Computed values

compound & space group & system & theory & remark & result \\
\hline
gas-phase dissociation CoCp(PMe3)⁺ → CoCp + PMe3⁺ & - & - & ωB97M-V//ωB97X-D3(BJ) & not checked against measurements & 0 K dissociation energy 3.85 eV \\
ferroelectric LiNbO3 & R3c & In on Nb's site & r2SCAN & - & closest indium–oxygen distance, charge state 0 2.06 Å; magnitude of the In displacement from its lattice site for defect charge 0 0.09 Å \\
α-cristobalite SiO2(101) with 4.9 single silanols per nm² & - & band of the antisymmetric deformation of CH3 bonded to Si (4 modes per cell) at the reacting site after the step O-H* + SiMe3(OEt) → O-SiMe2(OEt)* + CH4, 1.6 nm² cell & PBEsol & not checked against measurements; the product may have lower forms; rough, from few k-points & absolute IR intensity A per cell (E ∥ surface, both directions summed) 9.7 km/mol \\
IrF$_{6}$* → IrF$_{5}$* + F* on Ir(211) precovered with 3.7 Al/nm² & - & 1.09 nm² of surface per periodic cell & rev-vdW-DF2 & this method missed its lab check on clean surfaces' barriers; the surface itself rearranges; the clean surface was searched harder than the layer; the clean surface's value is doubtful; it binds differently on the clean surface & transition-state energy relative to that on the clean surface, both referenced to the gas phase -2.57 eV \\